Computed values

GGA-PBEsol predicts that NbMo3 (Fm-3m, cubic) (remark: without LO-TO splitting) has a maximum zone-center phonon frequency (no LO-TO splitting) of 249 cm⁻¹.
PET-OMat-S (machine-learned potential) gives Sr4GeS5 (I4) (at 2 GPa) (remark: without LO-TO splitting) a maximum zone-center phonon frequency (no LO-TO splitting) of 250 cm⁻¹.
SevenNet-l3i5 (machine-learned potential) predicts that Ta5Mn (P4/mmm, tetragonal) (remark: without LO-TO splitting) has a maximum zone-center phonon frequency (no LO-TO splitting) of 197 cm⁻¹.
r²SCAN predicts that Li2RaSiS4 (I-42m) (remark: without LO-TO splitting) has a maximum zone-center phonon frequency (no LO-TO splitting) of 506 cm⁻¹.